Simulation summary

Within r2SCAN+rVV10, ordered InAs₀.₅P₀.₅ (space group P4̄m2) (absolute temperature 300 K) is found to have a lattice contribution to the thermal conductivity parallel to a of 39 W/(m K), a LTC along the b-axis of 39 W/(m K) and a lattice part of the thermal conductivity along c of 36 W/(m K). Sc2Se3 (space group R-3m) (at 300 K) was studied in r2SCAN+rVV10, where its lattice contribution to the thermal conductivity parallel to a equals 7.4 W/(m K), its LTC along the b-axis equals 7.4 W/(m K) and its lattice part of the thermal conductivity along c equals 1.4 W/(m K).